Formula & Symmetry & Method & Electron band mass [m₀] \\
\hline
cubic KAlO$_2$ & - & r2SCAN+rVV10 & 0.45 \\
O6 Sn3 W1 & C2/c & HSE06 with spin-orbit coupling where it matters, over all directions & 1.22 \\
MgZnSe2 & P-4m2 & r2SCAN+rVV10, without spin-orbit coupling, over all directions & 0.18 \\
Mo1 O6 Sc2 & P321 & r2SCAN+rVV10 & 1.98 \\
CaGeSe2 & P21/c & r2SCAN+rVV10, without spin-orbit coupling, over all directions & 0.24 \\
Al2 Se6 Zn3 & R3 & r2SCAN & 0.18 \\
As2 Cd1 O8 Zr1 & C2/m & r2SCAN+rVV10, without spin-orbit coupling, over all directions & 0.47 \\
Ga2 Ge1 Te1 & I$\bar{4}$2d & r2SCAN, without spin-orbit coupling, over all directions & 0.05 \\
Ba2 Ge2 Mg1 O7 & P$\bar{4}$2$_1$m & r2SCAN+rVV10 & 0.42 \\
Al2 O5 Sn1 & Cmcm & r2SCAN & 0.41 \\
Fe1 O6 Sr2 Ta1 & C2/m & r2SCAN+rVV10 & 3.11 \\
InGaO$_3$ II & - & r2SCAN+rVV10 & 0.23 \\
Hf1 O4 Ti1 & P$\bar{1}$ & r2SCAN & 6.68 \\
Cd2 Cu1 Ga1 Te4 & I$\bar{4}$2m & r2SCAN+rVV10, without spin-orbit coupling, over all directions & 0.09 \\
BiCrO3 & Pnma & r2SCAN+U+rVV10, without spin-orbit coupling, over all directions & 0.65 \\
B2 Cd1 O6 Ti1 & R$\bar{3}$ & HSE06 with spin-orbit coupling where it matters, over all directions & 3.04 \\